## amorphous Ga-Zn oxide (Ga:Zn = 1:5), O atom (bonded to 1 Ga and 3 Zn; 3.19 Å from the defect) at interstitial H (charge -1; as a hydroxyl; nearest metals Zn at 2.4 Å, Zn at 2.4 Å, Zn at 2.5 Å, Ga at 2.6 Å and Zn at 2.8 Å)
DFT (r2SCAN) results
remark: not checked against measurements; a learned potential made the glass; metals trap two of the electrons, and in HSE06 such forms are almost never as stable as charge +1; without the cell's charged background, about 0.2 eV higher per unit of positive charge; with the core hole its sign may differ
initial-state O 1s core-level shift (CLS) from the mean O binding energy in the defect-free film: 0.62 eV
O 1s binding energy shift in the initial-state approximation, relative to the same atom without the defect: -0.35 eV